Computed values

[LAK with a full core hole on r2SCAN geometries] glassy InGaZnO4, O atom (neighbours In at 2.12 Å (which has 4 O), Ga at 2.12 Å (6 O), In at 2.13 Å (6 O), In at 2.42 Å (6 O); 2.21 Å from the defect) at an O vacancy (charge +2; the missing O was bonded to 3 In and 1 Ga; nearest metals In at 2.1 Å, Ga at 2.3 Å, In at 2.5 Å, In at 3.0 Å and Ga at 3.3 Å) (remark: such values missed their lab check; a learned potential made the glass; includes a lasting rearrangement of the glass): shift of the onset of the O K-edge absorption (relative to the same atom without the defect) = -0.27 eV, shift of the centroid of the O K-edge absorption (relative to the same atom without the defect) = -0.37 eV